monoclinic Au8Mg2Y (C2/m) was studied in DFT (r2SCAN), where its interband ε2 (0.5 eV) equals 68, its interband ε2 (0.75 eV) equals 54, its interband ε2 (1 eV) equals 51, its interband ε2 (1.25 eV) equals 42, its interband ε2 (1.5 eV) equals 31 and its interband ε2 (2 eV) equals 18.

Within DFT (r2SCAN), Y3RhIr2Zn2In (Amm2) is found to have an elastic constant (C11) of 143 GPa, an elastic constant (C12) of 101 GPa, an elastic constant (C13) of 99.7 GPa, an elastic constant (C22) of 154 GPa, an elastic constant (C23) of 91.5 GPa and an elastic constant (C33) of 161 GPa.

Within DFT (r2SCAN), tetragonal Bi2Pd9Zr (P4/mmm) is found to have an elastic constant (C11) of 201 GPa, an elastic constant (C12) of 128 GPa, an elastic constant (C13) of 127 GPa, an elastic constant (C33) of 184 GPa, an elastic constant (C44) of 42.7 GPa and an elastic constant (C66) of 60.1 GPa.

Within DFT (r2SCAN), monoclinic O8Se2TbV (P2_1/m) (remark: 4f levels left out) is found to have an energy above hull of 0.0 meV/atom and a density of 5.25 g/cm³.

Within DFT (r2SCAN), rhombohedral Al3GePd4 (R3) is found to have a unscreened plasma energy of free electrons of 4.53 eV, a lowest plasmon of 18.15 eV, a sunlight absorbed by an opaque piece of 45 %, a daylight through a 10 nm film of 21 %, a width of hyperbolic range of 0.00 eV and a mean interband ε2 from 800 to 2500 nm of 20.

Within r2SCAN+rVV10, orthorhombic O7Tc2 (Pbca) is found to have an electron mass (along b) of 3.6 m_e, an electron mass (along c) of 5.5 m_e and an electron mass (along a) of 6.9 m_e.

triclinic Ag2Cl8KU (P-1) was studied in r2SCAN+U, where its volume equals 31.0 Å³/atom.

tetragonal Al5CoNb (P4/mmm) was studied in DFT (r2SCAN), where its nearest neighbours (Co–Al) equals 2.40 Å, its nearest neighbours (Al–Al) equals 2.59 Å and its nearest neighbours (Nb–Al) equals 2.82 Å.

Within r2SCAN+U shifted to the HSE06 gap, Mg2Mn(PO4)2 (P21/c) is found to have a refractive index at long wavelengths of 1.57, an electronic permittivity of 2.47, a refractive index at 589 nm of 1.58, a birefringence at long wavelengths of 0.017, a birefringence at 589 nm of 0.017 and a Abbe number of 73.

Within DFT (r2SCAN), Y3In4 (R-3) is found to have an interband ε2 (0.5 eV) of 84, an interband ε2 (0.75 eV) of 54, an interband ε2 (1 eV) of 35, an interband ε2 (1.25 eV) of 29, an interband ε2 (1.5 eV) of 25 and an interband ε2 (2 eV) of 21.

Within DFT (r2SCAN), tetragonal HfTiZn6 (P4/mmm) (remark: metallic, and in good metals electrons carry most of the heat) is found to have a bulk over shear modulus of 2.56, a longitudinal sound speed of 4.48 km/s, a transverse sound speed of 2.27 km/s, a mean sound speed of 2.55 km/s, a Debye temperature of 305 K and a minimum lattice thermal conductivity of 0.81 W/(m K).

Within DFT (r2SCAN), hexagonal CScSnTi (P6_3mc) is found to have an electrons per atom (filled shells, C 2p) of 3.4 and a band centre from the Fermi level (filled shells, C 2p) of -2.96 eV.

Within DFT (r2SCAN), monoclinic Co8Pt3 (C2/m) is found to have a plasma frequency of 5.33 eV, a rms Fermi velocity of 4.12 ×10⁵ m/s, a resistivity times mean free path of 9.70 ×10⁻¹⁶ Ω m², a lowest plasma frequency of 5.04 eV, a highest plasma frequency of 5.61 eV and a resistivity times mean free path along best axis of 8.59 ×10⁻¹⁶ Ω m².

Within DFT (r2SCAN), tetragonal CFeNi2Zn (P4/mmm) is found to have a mean Bader charge (Fe) of 0.57 e, a mean Bader charge (Ni) of 0.18 e, a mean Bader charge (Zn) of 0.25 e and a mean Bader charge (C) of -1.19 e.

monoclinic CrPS2Se2 (C2/m) was studied in r2SCAN+rVV10, where its mean electron effective mass equals 0.81 m_e.

Within DFT (r2SCAN), Fe4Ni3Pt4 (Immm) is found to have a resistivity times mean free path along worst axis of 24.4 ×10⁻¹⁶ Ω m² and a spin polarisation of current of 58 %.

Within r2SCAN+U+rVV10, orthorhombic NH4CoPO4·H2O (Pmn2_1) is found to have a net magnetic moment of 0.00 μB/atom.

Within DFT (r2SCAN), rhombohedral MgRh4Sc2Zn (R-3m) is found to have a formation energy of -0.83 eV/atom.

Within r2SCAN+rVV10 shifted to the HSE06 gap, triclinic Ag2BaSSe3Ti (P1) is found to have a refractive index at 589 nm (at 50° from c) of 2.89, a refractive index at 589 nm (at 45° from b) of 3.13 and a refractive index at 589 nm (at 40° from a) of 3.30.

orthorhombic Ga2InLa2 (Cmmm) was studied in DFT (r2SCAN), where its states at the Fermi level per eV per atom of its element (La 5d) equals 0.67, its states at the Fermi level per eV per atom of its element (La 4f) equals 0.070, its states at the Fermi level per eV per atom of its element (In 5s) equals 0.013, its states at the Fermi level per eV per atom of its element (In 5p) equals 0.44, its states at the Fermi level per eV per atom of its element (Ga 4s) equals 0.022 and its states at the Fermi level per eV per atom of its element (Ga 4p) equals 0.26.

monoclinic Ba2In2Pt (C2/m) was studied in DFT (r2SCAN), where its plasma frequency equals 2.90 eV, its rms Fermi velocity equals 3.90 ×10⁵ m/s, its resistivity times mean free path equals 24.9 ×10⁻¹⁶ Ω m², its lowest plasma frequency equals 1.72 eV, its highest plasma frequency equals 3.90 eV and its resistivity times mean free path along best axis equals 14.1 ×10⁻¹⁶ Ω m².

tetragonal Eu2F8U (I4/mmm) was studied in r2SCAN+U, where its mean Bader basin volume (Eu) equals 17.1 Å³, its mean Bader basin volume (U) equals 17.9 Å³ and its mean Bader basin volume (F) equals 15.7 Å³.

Tin-119 Mössbauer spectra of hexagonal Mn6Sn6Tm (P6/mmm) was studied in DFT (r2SCAN), where its mean isomer shift against CaSnO3 or SnO2 equals 1.90 mm/s.

Within r2SCAN+rVV10, orthorhombic Br5Li2Pd (Cmcm) is found to have a formation energy of -1.01 eV/atom.

orthorhombic Ga3Si2Sr3 (Cmcm) was studied in DFT (r2SCAN), where its states at the Fermi level equals 0.33 per eV per atom.

Within DFT (r2SCAN), tetragonal Ca2CuZn (P4/mmm) is found to have a resistivity times mean free path along worst axis of 10.1 ×10⁻¹⁶ Ω m².

Within r2SCAN+rVV10, BaCe2ZnP4 (Cmcm) is found to have an electrons per atom (filled shells, Ba 5p) of 6.0, a band centre from the valence band top (filled shells, Ba 5p) of -12.61 eV, an electrons per atom (filled shells, Ce 5d) of 2.4, an electrons per atom (filled shells, Ce 4f) of 1.0, a band centre from the valence band top (filled shells, Ce 4f) of -0.55 eV and an electrons per atom (filled shells, Zn 3d) of 9.9.

tetragonal GaGe4Sr2Zn3 (P-4m2) was studied in DFT (r2SCAN), where its formation energy equals -0.40 eV/atom.

monoclinic Ni2Y3Zn4 (C2/m) was studied in DFT (r2SCAN), where its nearest neighbours (Ni–Zn) equals 2.45 Å, its nearest neighbours (Y–Ni) equals 2.94 Å and its nearest neighbours (Y–Zn) equals 2.94 Å.

Within DFT (r2SCAN), La2GeSi2 (C2/m) is found to have an interband ε2 (3 eV) of 13 and an interband ε2 (5 eV) of 8.8.

Within DFT (r2SCAN), Cr3Se2S2 (C2/m) (remark: metallic, and in good metals electrons carry most of the heat) is found to have a bulk over shear modulus of 1.98, a longitudinal sound speed of 5.12 km/s, a transverse sound speed of 2.81 km/s, a mean sound speed of 3.14 km/s, a Debye temperature of 351 K and a minimum lattice thermal conductivity of 0.84 W/(m K).

orthorhombic ClGaSe (Pmn2_1) was studied in r2SCAN+rVV10 shifted to the HSE06 gap, where its refractive index at 589 nm (along a) equals 2.33, its refractive index at 589 nm (along b) equals 2.20 and its refractive index at 589 nm (along c) equals 2.27.